crystal  space group  functional  remark  energy of mixing from HfZrTi2O8 and HfZrGe2O8 in the P422 structure [meV/atom]
HfZrTiGeO8  P222  PBEsol+U  doubtful: the cell and its end members may not have kept one structure  -18.63